Formula & Symmetry & Case & Method & Remark & Result \\
\hline
Al3Sc (scandium trialuminide) & No. 221 & freestanding NW (wire axis ∥ [100], D = 2.16 nm), 88 atoms per unit cell, composition Al66Sc22, T = 300 K, transport along the wire axis & PBEsol on rescaled r2SCAN geometries & not checked against measurements; the k-mesh may miscount a channel & conductance in the ballistic limit 17.3 G₀; Sharvin conductance per unit area 0.367 ×10¹⁵ S/m²; bulk-normalized ballistic conductance per area 0.629; σ/σ_bulk in the constant relaxation time approximation with τ = τ_bulk 0.350 \\
Pd2Si (dipalladium silicide) & No. 189 & freestanding NW (wire axis ∥ [2-1-10], D = 0.58 nm), 12 atoms per unit cell, composition Pd8Si4, T = 300 K, transport along the wire axis & r2SCAN meta-GGA & not checked against measurements; partly reconstructed from the ideal cut; gapped, so only thermal carriers conduct and the value is very unsure & conductance in the ballistic limit 1.14 G₀; Sharvin conductance per unit area 0.336 ×10¹⁵ S/m²; bulk-normalized ballistic conductance per area 0.940; σ/σ_bulk in the constant relaxation time approximation with τ = τ_bulk 0.411 \\
RhSi (rhodium monosilicide) & No. 198 & freestanding NW (wire axis ∥ [100], D = 0.46 nm), 6 atoms per unit cell, composition Rh3Si3, T = 300 K, transport along the wire axis & PBEsol + non-self-consistent spin-orbit coupling on rescaled r2SCAN geometries & not checked against measurements; partly reconstructed from the ideal cut & ballistic quantum conductance at ΔEF = -0.2 eV 2.78 G₀; ballistic quantum conductance at ΔEF = -0.1 eV 2.99 G₀; ballistic quantum conductance at ΔEF = +0.1 eV 3.02 G₀; ballistic quantum conductance at ΔEF = +0.2 eV 3.70 G₀ \\
Au (gold) & No. 225 & freestanding NW (wire axis ∥ [111], D = 0.77 nm), periodic cell of 19 atoms, current parallel to the wire, at 300 K & r2SCAN meta-GGA & not checked against measurements; partly reconstructed from the ideal cut & conductance in the ballistic limit 3.94 G₀; Sharvin conductance per unit area 0.654 ×10¹⁵ S/m²; bulk-normalized ballistic conductance per area 0.774; σ/σ_bulk in the constant relaxation time approximation with τ = τ_bulk 0.509 \\
WC & P-6m2 & free-standing 1.09 nm diameter [2-1-10] nanowire, 26 atoms per repeat, as W13C13, 300 K, current along the wire & PBEsol on rescaled r2SCAN geometries & not checked against measurements; functionals differ widely on its moments; its moments gain little, and may vanish with more k-points & ballistic quantum conductance at ΔEF = -0.2 eV 5.71 G₀; ballistic quantum conductance at ΔEF = -0.1 eV 6.58 G₀; ballistic quantum conductance at ΔEF = +0.1 eV 8.29 G₀; ballistic quantum conductance at ΔEF = +0.2 eV 8.90 G₀ \\
Os & P63/mmc & free-standing 1.53 nm diameter [2-1-10] nanowire, 36 atoms per repeat, 300 K, current along the wire & RPBE on rescaled r2SCAN geometries & not checked against measurements & conductance in the ballistic limit 34.1 G₀; Sharvin conductance per unit area 1.41 ×10¹⁵ S/m²; bulk-normalized ballistic conductance per area 1.20; σ/σ_bulk in the constant relaxation time approximation with τ = τ_bulk 0.812 \\
Ir (iridium) & No. 225 & freestanding NW (wire axis ∥ [110], D = 1.24 nm), periodic cell of 23 atoms, current parallel to the wire, at 300 K & PBEsol + non-self-consistent spin-orbit coupling on rescaled r2SCAN geometries & not checked against measurements; functionals differ widely on its moments; its moments gain little, and may vanish with more k-points & conductance in the ballistic limit 22.6 G₀; Sharvin conductance per unit area 1.47 ×10¹⁵ S/m²; bulk-normalized ballistic conductance per area 0.755; σ/σ_bulk in the constant relaxation time approximation with τ = τ_bulk 0.376 \\
Co (cobalt metal) & No. 194 & freestanding NW (wire axis ∥ [10-10], D = 0.86 nm), periodic cell of 24 atoms, current parallel to the wire, at 300 K & r2SCAN on rescaled PBEsol geometries & not checked against measurements; a lower magnetic state may have been missed & conductance in the ballistic limit 5.98 G₀; Sharvin conductance per unit area 0.779 ×10¹⁵ S/m²; bulk-normalized ballistic conductance per area 0.757; σ/σ_bulk in the constant relaxation time approximation with τ = τ_bulk 0.694; majority-spin fraction of the ballistic conductance 63 % \\
MoSi2 (moly disilicide) & No. 139 & freestanding NW (wire axis ∥ [100], D = 1.26 nm), 30 atoms per unit cell, composition Mo10Si20, T = 300 K, transport along the wire axis & PBEsol on rescaled r2SCAN geometries & not checked against measurements & ballistic quantum conductance at ΔEF = -0.2 eV 8.36 G₀; ballistic quantum conductance at ΔEF = -0.1 eV 7.61 G₀; ballistic quantum conductance at ΔEF = +0.1 eV 7.01 G₀; ballistic quantum conductance at ΔEF = +0.2 eV 7.18 G₀ \\
W (wolfram) & No. 229 & freestanding NW (wire axis ∥ [111], D = 0.47 nm), periodic cell of 3 atoms, current parallel to the wire, at 300 K & PBEsol + non-self-consistent spin-orbit coupling on rescaled r2SCAN geometries & not checked against measurements; functionals differ widely on its moments & conductance in the ballistic limit 6.74 G₀; Sharvin conductance per unit area 3.02 ×10¹⁵ S/m²; bulk-normalized ballistic conductance per area 3.48; σ/σ_bulk in the constant relaxation time approximation with τ = τ_bulk 2.24 \\
Rh (elemental rhodium) & No. 225 & freestanding NW (wire axis ∥ [110], D = 0.44 nm), periodic cell of 3 atoms, current parallel to the wire, at 300 K & r2SCAN meta-GGA & not checked against measurements; the relaxation wasn't fully converged; magnetic here, unlike the bulk, perhaps spuriously & conductance in the ballistic limit 3.69 G₀; Sharvin conductance per unit area 1.86 ×10¹⁵ S/m²; bulk-normalized ballistic conductance per area 0.806; σ/σ_bulk in the constant relaxation time approximation with τ = τ_bulk 0.770; majority-spin fraction of the ballistic conductance 57 % \\
NiSi (nickel monosilicide) & No. 62 & freestanding NW (wire axis ∥ [001], D = 1.26 nm), 58 atoms per unit cell, composition Ni29Si29, T = 300 K, transport along the wire axis & RPBE on rescaled r2SCAN geometries & not checked against measurements; partly reconstructed from the ideal cut & ballistic quantum conductance at ΔEF = -0.2 eV 3.61 G₀; ballistic quantum conductance at ΔEF = -0.1 eV 4.28 G₀; ballistic quantum conductance at ΔEF = +0.1 eV 5.62 G₀; ballistic quantum conductance at ΔEF = +0.2 eV 5.31 G₀ \\
Cu (copper) & No. 225 & freestanding NW (wire axis ∥ [110], D = 1.15 nm), periodic cell of 23 atoms, current parallel to the wire, at 300 K & RPBE on rescaled r2SCAN geometries & not checked against measurements & conductance in the ballistic limit 14.7 G₀; Sharvin conductance per unit area 1.04 ×10¹⁵ S/m²; bulk-normalized ballistic conductance per area 0.926; σ/σ_bulk in the constant relaxation time approximation with τ = τ_bulk 0.824 \\
Ta (elemental tantalum) & No. 229 & freestanding NW (wire axis ∥ [111], D = 0.49 nm), periodic cell of 3 atoms, current parallel to the wire, at 300 K & RPBE on rescaled r2SCAN geometries & not checked against measurements; functionals differ widely on its moments & conductance in the ballistic limit 3.47 G₀; Sharvin conductance per unit area 1.39 ×10¹⁵ S/m²; bulk-normalized ballistic conductance per area 0.823; σ/σ_bulk in the constant relaxation time approximation with τ = τ_bulk 0.791; majority-spin fraction of the ballistic conductance 56 % \\
TiSi2 (titanium disilicide) & No. 63 & freestanding NW (wire axis ∥ [100], D = 0.55 nm), 6 atoms per unit cell, composition Ti2Si4, T = 300 K, transport along the wire axis & RPBE on rescaled r2SCAN geometries & not checked against measurements; very sensitive to the Fermi level & conductance in the ballistic limit 1.87 G₀; Sharvin conductance per unit area 0.588 ×10¹⁵ S/m²; bulk-normalized ballistic conductance per area 1.65; σ/σ_bulk in the constant relaxation time approximation with τ = τ_bulk 1.44; majority-spin fraction of the ballistic conductance 36 % \\
Mo & Im-3m & free-standing 1.64 nm diameter [111] nanowire, 37 atoms per repeat, 300 K, current along the wire & r2SCAN meta-GGA & not checked against measurements; the k-mesh may miscount a channel & ballistic quantum conductance at ΔEF = -0.2 eV 33.2 G₀; ballistic quantum conductance at ΔEF = -0.1 eV 34.9 G₀; ballistic quantum conductance at ΔEF = +0.1 eV 35.3 G₀; ballistic quantum conductance at ΔEF = +0.2 eV 40.5 G₀ \\
RhAl (rhodium aluminide) & No. 221 & freestanding NW (wire axis ∥ [111], D = 1.33 nm), 54 atoms per unit cell, composition Al27Rh27, T = 300 K, transport along the wire axis & RPBE on rescaled r2SCAN geometries & not checked against measurements & ballistic quantum conductance at ΔEF = -0.2 eV 5.29 G₀; ballistic quantum conductance at ΔEF = -0.1 eV 5.03 G₀; ballistic quantum conductance at ΔEF = +0.1 eV 6.82 G₀; ballistic quantum conductance at ΔEF = +0.2 eV 4.26 G₀ \\
NiSi2 & Fm-3m & free-standing 0.86 nm diameter [100] nanowire, 24 atoms per repeat, as Ni8Si16, 300 K, current along the wire & r2SCAN meta-GGA & not checked against measurements; magnetic here, unlike the bulk, perhaps spuriously; another spin state competes & ballistic quantum conductance at ΔEF = -0.2 eV 4.33 G₀; ballistic quantum conductance at ΔEF = -0.1 eV 5.28 G₀; ballistic quantum conductance at ΔEF = +0.1 eV 5.66 G₀; ballistic quantum conductance at ΔEF = +0.2 eV 5.80 G₀ \\
AlIr & No. 221 & freestanding NW (wire axis ∥ [110], D = 1.53 nm), 58 atoms per unit cell, composition Al29Ir29, T = 300 K, transport along the wire axis & PBEsol on rescaled r2SCAN geometries & not checked against measurements; functionals differ widely on its moments; its moments gain little, and may vanish with more k-points; the k-mesh may miscount a channel & ballistic quantum conductance at ΔEF = -0.2 eV 8.88 G₀; ballistic quantum conductance at ΔEF = -0.1 eV 12.0 G₀; ballistic quantum conductance at ΔEF = +0.1 eV 8.96 G₀; ballistic quantum conductance at ΔEF = +0.2 eV 6.28 G₀ \\
WSi2 & I4/mmm & free-standing 0.77 nm diameter [001] nanowire, 27 atoms per repeat, as W9Si18, 300 K, current along the wire & RPBE on rescaled r2SCAN geometries & not checked against measurements; the k-mesh may miscount a channel; run without spin, though it may be magnetic & conductance in the ballistic limit 8.26 G₀; Sharvin conductance per unit area 1.35 ×10¹⁵ S/m²; bulk-normalized ballistic conductance per area 9.49; σ/σ_bulk in the constant relaxation time approximation with τ = τ_bulk 6.10 \\
TaN & P-6m2 & free-standing 0.62 nm diameter [0001] nanowire, 8 atoms per repeat, as Ta4N4, 300 K, current along the wire & PBEsol on rescaled r2SCAN geometries & not checked against measurements; partly reconstructed from the ideal cut & ballistic quantum conductance at ΔEF = -0.2 eV 2.03 G₀; ballistic quantum conductance at ΔEF = -0.1 eV 2.87 G₀; ballistic quantum conductance at ΔEF = +0.1 eV 2.24 G₀; ballistic quantum conductance at ΔEF = +0.2 eV 4.08 G₀ \\
CuAl2 (copper dialuminide) & No. 140 & freestanding NW (wire axis ∥ [100], D = 0.6 nm), 12 atoms per unit cell, composition Al8Cu4, T = 300 K, transport along the wire axis & RPBE on rescaled r2SCAN geometries & not checked against measurements; partly reconstructed from the ideal cut & conductance in the ballistic limit 3.66 G₀; Sharvin conductance per unit area 0.948 ×10¹⁵ S/m²; bulk-normalized ballistic conductance per area 1.01; σ/σ_bulk in the constant relaxation time approximation with τ = τ_bulk 0.630 \\
TaAs (tantalum monoarsenide) & No. 109 & freestanding NW (wire axis ∥ [100], D = 1.24 nm), 24 atoms per unit cell, composition Ta12As12, T = 300 K, transport along the wire axis & PBEsol on rescaled r2SCAN geometries & not checked against measurements; partly reconstructed from the ideal cut; its moments gain little, and may vanish with more k-points & ballistic quantum conductance at ΔEF = -0.2 eV 1.71 G₀; ballistic quantum conductance at ΔEF = -0.1 eV 2.10 G₀; ballistic quantum conductance at ΔEF = +0.1 eV 3.06 G₀; ballistic quantum conductance at ΔEF = +0.2 eV 4.43 G₀ \\
NbP (niobium monophosphide) & No. 109 & freestanding NW (wire axis ∥ [100], D = 1.21 nm), 24 atoms per unit cell, composition Nb12P12, T = 300 K, transport along the wire axis & PBEsol on rescaled r2SCAN geometries & not checked against measurements & conductance in the ballistic limit 5.90 G₀; Sharvin conductance per unit area 0.404 ×10¹⁵ S/m²; bulk-normalized ballistic conductance per area 6.26; σ/σ_bulk in the constant relaxation time approximation with τ = τ_bulk 3.14; majority-spin fraction of the ballistic conductance 61 % \\
PtSi (platinum monosilicide) & No. 62 & freestanding NW (wire axis ∥ [010], D = 0.57 nm), 6 atoms per unit cell, composition Pt3Si3, T = 300 K, transport along the wire axis & PBEsol on rescaled r2SCAN geometries & not checked against measurements; run without spin, though it may be magnetic & ballistic quantum conductance at ΔEF = -0.2 eV 3.57 G₀; ballistic quantum conductance at ΔEF = -0.1 eV 3.42 G₀; ballistic quantum conductance at ΔEF = +0.1 eV 2.15 G₀; ballistic quantum conductance at ΔEF = +0.2 eV 1.30 G₀ \\
CoAl (cobalt monoaluminide) & No. 221 & freestanding NW (wire axis ∥ [100], D = 0.96 nm), 18 atoms per unit cell, composition Al9Co9, T = 300 K, transport along the wire axis & r2SCAN on rescaled PBEsol geometries & not checked against measurements & ballistic quantum conductance at ΔEF = -0.2 eV 6.49 G₀; ballistic quantum conductance at ΔEF = -0.1 eV 6.71 G₀; ballistic quantum conductance at ΔEF = +0.1 eV 7.06 G₀; ballistic quantum conductance at ΔEF = +0.2 eV 6.97 G₀ \\
CoSi2 (cobalt disilicide) & No. 225 & freestanding NW (wire axis ∥ [110], D = 0.62 nm), 9 atoms per unit cell, composition Co3Si6, T = 300 K, transport along the wire axis & RPBE on rescaled r2SCAN geometries & not checked against measurements; functionals differ widely on its moments; the k-mesh may miscount a channel & ballistic quantum conductance at ΔEF = -0.2 eV 2.90 G₀; ballistic quantum conductance at ΔEF = -0.1 eV 2.54 G₀; ballistic quantum conductance at ΔEF = +0.1 eV 3.77 G₀; ballistic quantum conductance at ΔEF = +0.2 eV 2.76 G₀ \\
NiAl (nickel monoaluminide) & No. 221 & freestanding NW (wire axis ∥ [111], D = 0.85 nm), 24 atoms per unit cell, composition Al12Ni12, T = 300 K, transport along the wire axis & PBEsol on rescaled r2SCAN geometries & not checked against measurements & ballistic quantum conductance at ΔEF = -0.2 eV 6.39 G₀; ballistic quantum conductance at ΔEF = -0.1 eV 7.20 G₀; ballistic quantum conductance at ΔEF = +0.1 eV 7.60 G₀; ballistic quantum conductance at ΔEF = +0.2 eV 8.59 G₀ \\